* zinc-blende GaAs (space group F-43m), complex formed by an As vacancy and Si at the As position, charge -1, spin 1/2, about C1 symmetry, nucleus: As with 4 Ga at 2.44 to 2.48 Å, 2.48 Å from the atom with the most spin: PBEsol on HSE06 geometries (remark: this charge is never the stable one; the isotropic part lacks core polarization; in a test radical the isotropic part was over 25% off the all-electron value) isotropic ⁷⁵As hyperfine coupling a 105 MHz, axial ⁷⁵As hyperfine coupling b (A∥ = a + 2b) 15.9 MHz